compound  symmetry  system  functional  remark  result
bare Mo(110)  -  band of the antisymmetric deformation of CH3 bonded to Mo and Si (the higher in wavenumber of 2 such; 2 modes per cell) at the reacting site before the step F* + SiMe3* → SiMe3F (earlier: SiMe3F dissociates at its bond to F), 1.1 nm² cell  r2SCAN+rVV10  not checked against measurements  infrared band strength per cell for out-of-plane polarisation 0.3 km/mol
the reaction Ti(CH3)Cp2* → TiCp2* + CH3* on Si/Ti-terminated C54-TiSi2(131) (axes a < b < c)  -  -  r2SCAN+rVV10//rev-vdW-DF2  this method puts whole depositions too far uphill; an adsorbate's ring lies on the surface, and has nearly left its metal  reaction energy for separately adsorbed reactants and products -0.73 eV
zinc-blende indium monophosphide  No. 216  In-vacancy-assisted migration of In-site Y, path: the lowest for long-range travel, charge -3  r²SCAN  a rival form or path lies close; this method missed its lab check  diffusion barrier at -1.5% volume change under isotropic (hydrostatic) strain 1.742 eV; diffusion barrier at +1.5% volume change under isotropic (hydrostatic) strain 1.760 eV; activation energy for migration in the most favorable orientation, (001) biaxial strain of -2% 1.615 eV; activation energy for migration in the most favorable orientation, (001) biaxial strain of +2% 1.639 eV; activation energy for migration in the most favorable orientation, uniaxially stressed along [110] to -1% strain 1.690 eV; activation energy for migration in the most favorable orientation, uniaxially stressed along [110] to +1% strain 1.723 eV
a-In-Zn-O (cation ratio In:Zn = 5:1)  -  In atom (neighbours O at 2.01, 2.04, 2.09 and 2.19 Å; nearest metal In at 3.25 Å; 2.42 Å from the defect) at an O vacancy (charge +2; the missing O was bonded to 3 In; nearest metals In at 2.3 Å, In at 2.4 Å, In at 2.4 Å, In at 3.2 Å and In at 3.5 Å)  LAK ΔSCF on r2SCAN geometries  not checked against measurements; a learned potential made the glass; without the cell's charged background, about 0.2 eV higher per unit of positive charge  ΔEB(In 3d) with respect to the pristine-film In average 0.52 eV
monoclinic gallium sesquioxide  -  Ti on the Ga site (Ti_{Ga}), at the Ga site with 6 O neighbors (average distance 2.00 Å), spin moment 0 μB in the +1 charge state and 1 μB in the 0 charge state  r²SCAN  the host also self-traps holes; such barriers missed their lab check, and real ones can be far lower  classical hole-capture energy barrier from the crossing of the configuration-coordinate curves, initial charge 0 1.20 eV
CaO  Fm-3m  in tension along [110], other stresses relaxed  r²SCAN  -  bond distance r_Ca–O (bond with the largest elongation, ε_tensile = 12.5%) 2.533 Å; bond distance r_Ca–O (bond with the largest elongation, ε_tensile = 15%) 2.565 Å
bare GaP(110)  -  etch step *GaBr2 + Br2(g) → *GaBr2-Br + Br (on 1 P), where Br is shared with Ga (Br2 splitting its Br-Br bond; once the site has reacted with 2 Br2), 1.25 nm² cell  rev-vdW-DF2//r2SCAN+rVV10  not checked against measurements; a barrierless path may exist; a higher saddle may lie on the way; a lower path may exist; the molecule first splits at other atoms; the saddle covers only a later part of the step; the saddle covers only part of the step  reverse activation barrier 0.04 eV
amorphous In-Ga-Zn oxide (In:Ga:Zn = 3:2:1)  -  O atom (bonded to 3 In at 2.08 to 2.26 Å), defect-free, quenched sample 7  HSE06 on r2SCAN geometries  such values missed their lab check; a learned potential made the glass  ¹⁷O quadrupole coupling constant (C_Q) 5.93 MHz
monoclinic hafnium(IV) oxide  No. 14  complex of La on the Hf site and a Cu interstitial defect (La_{Hf}–Cu_{i}), charge -1, spin 1/2, about C1 symmetry, nucleus: Cu with 3 O at 1.94 to 2.23 Å and 4 Hf at 2.59 to 2.77 Å, part of the defect and with the most spin  HSE  transition-metal guests' couplings missed their lab check; this charge is never the stable one; much of the isotropic part may be the PAW potential's error; the orbital term is left out, and may be large  smallest-magnitude principal value of the ⁶³Cu hyperfine tensor 1774 MHz; ⁶³Cu principal hyperfine coupling constant (intermediate in magnitude) 1836 MHz; principal copper-63 hyperfine component of greatest magnitude 1926 MHz; ⁶³Cu Fermi contact term due to core polarisation 3.00 MHz
the aqueous conversion of [Pb(C2H7NO)(OH)]⁺ (distorted trigonal pyramidal, singlet, ligand bound by 1 alcohol OH and 1 amine N, protonated at coordinated alcohol O) to [Pb(C2H7NO)(OH)(H2O)]⁺ (trigonal pyramidal, singlet, ligand bound by 1 amine N, protonated at alcohol O)  -  balanced by liquid water; ligand, in any protonation state: ethanolamine  r2SCAN-D4/SMD//B3LYP-D4 with no outer waters  not checked against measurements  change in standard Gibbs free energy at 25 °C -0.3 kJ/mol
MoC (molybdenum monocarbide)  No. 187  migration of the Zn interstitial  PBEsol on r2SCAN geometries  not checked against measurements  migration barrier within the (001) plane 1.89 eV; upper bound on the 3D migration barrier 5.03 eV; transition-state solution energy of Zn, highest saddle, vs. elemental bulk Zn 8.51 eV
gas-phase abstraction Rh(EtCp)(CO)2 + Cl → Rh(cyclo[C(CH2CH2)CHCHCHCH])(CO)2 + HCl  -  -  PBE0-D3(BJ)//ωB97X-D3(BJ)  the same calculation in ωB97M-V missed its lab check on activation energies; the saddle lies below the separated products  H(TS) − H(separated reactants) at 298 K on the doublet (S = 1/2) surface -35.0 kJ/mol
surface reaction CHC(O)O(ads) + O(ads) → CC(O)O(ads) + OH(ads) on Rh(100)  -  -  optB88-vdW//rev-vdW-DF2  not checked against measurements  reaction energy for separately adsorbed reactants and products 0.10 eV
Si  Fd-3m  interstitial Ru at the perfect screw dislocation, Burgers vector 1/2⟨110⟩, line along ⟨110⟩, core structure: glide set, reconstructed with a double period, one defect per 15.4 Å of line  r²SCAN  -  shortest bond length of Ru at the dislocation core in the 0 charge state 2.30 Å; Löwdin charge on Ru at the dislocation core in charge state 0 0.07 e; distance of the lowest-energy site from the dislocation core centre, charge state 0 1.8 Å; percentage excess in Voronoi volume, in the pristine core, at its preferred site in charge state 0 3.8 %
a-InGaZnO4 with 6.9 surface OH sites per nm²  -  band of the O-H stretch of hydrogen-bonded OH bonded to Si (one mode per cell) at the reacting site after the step O-Si(SiCl3)Cl2* + H2O → O-Si(SiCl3)Cl(OH)* + HCl (earlier: Si2Cl6 binds at O-H and loses Cl as HCl; SiCl3 = trichlorosilyl), cell covering 1.2 square nanometres  rev-vdW-DF2  not checked against measurements; one small patch, and a learned potential made the glass; the product may have lower forms  infrared band strength per cell for out-of-plane polarisation 190 km/mol
elementary step AlH(CH3)2Cl* + TiCl3* → Ti(CH3)Cl3* + AlH(CH3)Cl* on Al-terminated Al3Ti(110)  -  -  rev-vdW-DF2  a lower path, on which other bonds change too, may exist  TS Al···C distance (bond cleavage) 2.53 Å; transition-state C–Ti distance for the bond being formed 3.61 Å; magnitude of the imaginary frequency at the transition state in the rigid-slab approximation 96 cm-1; q_ads(TS), net Bader charge -2.43 e; ZPE(TS) − ZPE(reactant state) 0.02 eV
amorphous multicomponent oxide with In, Ga and Zn cations in a mole ratio of 5:1:3  -  O atom (neighbours Zn at 1.97 Å (which has 4 O), Zn at 2.10 Å (5 O), In at 2.10 Å (6 O), In at 2.15 Å (5 O)), defect-free, melt-quenched sample 6  HSE06 ΔSCF on r2SCAN geometries  not checked against measurements; a learned potential made the glass  ΔEB(O 1s) with respect to the pristine-film O average -0.06 eV
HfZrO4  Pc  F on O's site next to Y on Zr's site, polar orthorhombic phase, Hf and Zr in alternate (001) planes, charge +1, spin 1/2, on the O site with 1 Hf and 2 Zr at a mean 2.11 Å, about C1 symmetry, nucleus: O with 2 Hf at 2.12 to 2.17 Å, 1 Y at 2.37 Å and 1 O at 2.39 Å, with the most spin  HSE  a lower, rearranged state exists  isotropic hyperfine parameter a for ¹⁷O -50.7 MHz; axial component of the ¹⁷O hyperfine tensor, (A∥ − A_iso)/2 -104 MHz; e²qQ/h for ¹⁷O -11.4 MHz; EFG asymmetry parameter η 0.13; atomic spin population (Voronoi partitioning) 0.673 electrons; PAW-sphere s spin population of the atom 0.011 electrons
gas-phase dissociative electron attachment e⁻ + RhCp(vtms) → Rh(vtms)⁻ + Cp  -  vtms: vinyltrimethylsilane  PBE0-D3(BJ)//ωB97X-D3(BJ)  not checked against measurements  0 K thermochemical threshold energy 2.81 eV
gaseous MoClBr2  -  name: dibromochloromolybdenum  binary-encounter-Bethe (BEB) theory on G0W0 levels//ωB97X-D3(BJ)  not checked against measurements  electron-impact ionisation rate coefficient for Maxwellian electrons at kT = 2 eV 5.5e-16 m³/s; electron-impact ionisation rate coefficient for Maxwellian electrons at kT = 3 eV 4.5e-15 m³/s; electron-impact ionisation rate coefficient for Maxwellian electrons at kT = 5 eV 2.8e-14 m³/s; electron-impact ionisation rate coefficient for Maxwellian electrons at kT = 10 eV 1.4e-13 m³/s
AlN (aluminium nitride)  No. 186  (10-14) cleavage, wurtzite, cleaved between planes 0.38 Å apart, Al-terminated on both faces  r²SCAN  -  cleavage stress σ at an opening of 1.4 Å (unrelaxed) 32.4 GPa; cleavage stress σ at an opening of 1.9 Å (unrelaxed) 15.5 GPa; cleavage stress σ at an opening of 2.6 Å (unrelaxed) 5.88 GPa; cleavage stress σ at an opening of 3.6 Å (unrelaxed) 1.27 GPa
amorphous multicomponent oxide with In, Ga and Zn cations in a mole ratio of 3:1:2  -  O atom (bonded to 3 In and 1 Zn; 2.97 Å from the defect) at an O vacancy (charge 0; the missing O was bonded to 3 In; nearest metals In at 1.9 Å, In at 1.9 Å, In at 2.3 Å, Zn at 3.5 Å and Zn at 3.5 Å)  r²SCAN  such values missed their lab check; a learned potential made the glass  ¹⁷O quadrupole coupling constant (C_Q) -2.72 MHz; EFG asymmetry parameter η 0.56
amorphous multicomponent oxide with In, Ga and Zn cations in a mole ratio of 1:4:1  -  O atom (neighbours Ga at 1.87 Å (which has 5 O), Ga at 1.92 Å (5 O), In at 2.10 Å (5 O)), defect-free, melt-quenched sample 8  HSE06 ΔSCF on r2SCAN geometries  not checked against measurements; a learned potential made the glass  ΔEB(O 1s) with respect to the pristine-film O average -0.28 eV
bixbyite diindium trioxide  -  complex of Ga on the In site and N on the O site (Ga_{In}–N_{O}), charge 0, spin 1/2, on the In site with 6 O at a mean 2.19 Å, about C1 symmetry, nucleus: O with 3 In at 2.10 to 2.20 Å and 1 Ga at 2.25 Å, 2.69 Å from the atom with the most spin  DD-PBE0 on HSE06 geometries  -  isotropic hyperfine parameter a for ¹⁷O -24.0 MHz; axial component of the ¹⁷O hyperfine tensor, (A∥ − A_iso)/2 -12.7 MHz; e²qQ/h for ¹⁷O -2.51 MHz; atomic spin population (Voronoi partitioning) 0.071 electrons